Simulation summary

| compound | symmetry | system | functional | result |
|---|---|---|---|---|
| HfTi₃AlN₃ | P3̄m1 | uniaxially strained by +0.5% along [0001] | DFT (PBE) | V/N 12.1 Å3/atom |
| ScGa2AlN4 | P3m1 | at 8 GPa | DFT (PBE) | static dielectric constant ε0 10.8 |